Calculated properties

crystal, space group, theory, mean on site force constant (Zr) [N/m], mean on site force constant (Se) [N/m]
ZrSe₂, "P6₃mc, no. 186", r2SCAN+rVV10, 142, 112